Simulation summary

1. MgO [Fm-3m], Zr on Mg's site, charge +1, spin 1/2, about D4h symmetry: DD-PBE0 on HSE06 geometries N↑ − N↓ summed over all Mg atoms 0.05 electrons, N↑ − N↓ summed over all O atoms 0.26 electrons, N↑ − N↓ summed over all Zr atoms 0.69 electrons